Computed values

Crystal & Space group & Case & Method & Remark & Result \\
\hline
Be2ZnHgS4 & P-42m & -0.5% biaxial strain in the (001) plane & PET-OMAD-S (machine-learned potential) & - & E$_{strain}$ 0.259 meV per atom; avg. in-plane stress (+ = tension) -0.492 GPa \\
AlB$_{4}$N$_{3}$P$_{2}$ & R3m & biaxially strained by -2% in the (0001) plane & PET-OMAD-S (machine-learned potential) & - & E$_{strain}$ 11.49 meV per atom; avg. in-plane stress (+ = tension) -10.45 GPa \\
Cl$_{3}$FRb$_{2}$V & Immm & +1.6% [001] uniaxial strain & CHGNet 0.3.0 (machine-learned potential) & not the ground state & E$_{strain}$ 0.419 meV per atom; uniaxial tensile stress (negative in compression) 0.295 GPa \\
ordered Hg$_{0.2}$Zn$_{0.8}$Se$_{0.2}$Te$_{0.8}$ & Cm & biaxially strained by +0.75% in the (001) plane & PBEsol & - & E$_{strain}$ 0.643 meV per atom; avg. in-plane stress (+ = tension) 0.489 GPa \\
rutile O$_{2}$Sn & P4$_{2}$/mnm & biaxially strained by +3% in the (100) plane & LDA & - & E$_{strain}$ 17.34 meV per atom; avg. in-plane stress (+ = tension) 7.881 GPa \\
2H-barium nickel trioxide & - & -1% [0001] uniaxial strain & PBEsol & - & E$_{strain}$ 0.989 meV per atom; uniaxial tensile stress (negative in compression) -2.468 GPa \\
AgAl$_{2}$NiRu & I4mm & biaxially strained by +2.25% in the (001) plane & r2SCAN & - & E$_{strain}$ 10.62 meV per atom; avg. in-plane stress (+ = tension) 5.523 GPa \\
F$_{4}$MgRbTl & I4mm & biaxially strained by -2.4% in the (001) plane & PBEsol & - & E$_{strain}$ 6.236 meV per atom; avg. in-plane stress (+ = tension) -2.703 GPa \\
AlGa$_{2}$NP$_{2}$ & Imm2 & biaxially strained by -1% in the (001) plane & PBEsol & - & E$_{strain}$ 1.888 meV per atom; avg. in-plane stress (+ = tension) -1.692 GPa \\
pyroxene-type BiGaO$_{3}$ & - & +1.2% [001] uniaxial strain & PET-OMAD-S (machine-learned potential) & - & E$_{strain}$ 0.351 meV per atom; uniaxial tensile stress (negative in compression) 0.674 GPa \\
rock-salt ZrN & Fm-3m & -1.6% biaxial strain in the (111) plane & LAK & doubtful & E$_{strain}$ 8.642 meV per atom \\
Al4P3Sb & Amm2 & -3.6% uniaxial strain along [100], other dimensions held & GFN1-xTB (tight binding) & - & E$_{strain}$ 12.21 meV per atom; uniaxial tensile stress (negative in compression) -5.111 GPa \\
wurtzite AlSb & P63mc & +1.5% biaxial strain in the (0001) plane & PBEsol & - & E$_{strain}$ 4.745 meV per atom; avg. in-plane stress (+ = tension) 1.716 GPa \\
AgCaH$_{6}$Rh & F-43m & -0.75% [001] uniaxial strain & PBEsol & - & E$_{strain}$ 0.119 meV per atom; uniaxial tensile stress (negative in compression) -0.556 GPa \\
PbBrI & R-3m & +1% biaxial strain in the (0001) plane & rVV10 & - & E$_{strain}$ 0.607 meV per atom; avg. in-plane stress (+ = tension) 0.246 GPa \\
Cd$_{2}$O$_{6}$SbY & R3 & strained +2.25% in shear between [0001] and [11-20] & MACE-MPA-0 (machine-learned potential) & - & E$_{strain}$ 1.342 meV per atom; tangential stress 1.404 GPa \\
scheelite-type HfO$_{4}$Si & - & biaxially strained by +2.4% in the (110) plane & OFR2 & - & E$_{strain}$ 14.50 meV per atom; avg. in-plane stress (+ = tension) 10.11 GPa \\
B20 CoSi & P213 & +2.4% uniaxial strain along [110] & LDA & - & E$_{strain}$ 5.956 meV per atom; uniaxial tensile stress (negative in compression) 7.561 GPa \\
zinc blende BeTe & - & -0.5% [001] uniaxial strain & GFN1-xTB (tight binding) & - & E$_{strain}$ 0.172 meV per atom; uniaxial tensile stress (negative in compression) -0.523 GPa \\
V5Ru & Cmmm & +1.5% biaxial strain in the (100) plane & PET-OMAD-S (machine-learned potential) & - & E$_{strain}$ 4.485 meV per atom; avg. in-plane stress (+ = tension) 3.645 GPa \\
In2AlGaS4 & Cm & +1% biaxial strain in the (010) plane & r2SCAN & - & E$_{strain}$ 1.117 meV per atom; avg. in-plane stress (+ = tension) 0.733 GPa \\
antiperovskite Ca3SnO & Pm-3m & +1.5% biaxial strain in the (111) plane & PBEsol & - & E$_{strain}$ 4.348 meV per atom; avg. in-plane stress (+ = tension) 2.079 GPa \\
Se$_{2}$Zr & R-3m & biaxially strained by -1.5% in the (0001) plane & BEEF-vdW & - & E$_{strain}$ 4.726 meV per atom; avg. in-plane stress (+ = tension) -1.785 GPa \\
HfO$_{8}$W$_{2}$ & P-3m1 & biaxially strained by +1.6% in the (0001) plane & r2SCAN+D3(BJ)-ATM+SOC & - & E$_{strain}$ 3.033 meV per atom; avg. in-plane stress (+ = tension) 1.884 GPa \\